We ran ωB97M-V//ωB97X-D3(BJ) on the gas-phase dissociation tmeda → (CH3)2NCHCH2N(CH3)2 + H (parent molecule: tetramethylethylenediamine) (remark: not checked against measurements) and found that its bond dissociation energy (BDE) at 0 K is 3.76 eV.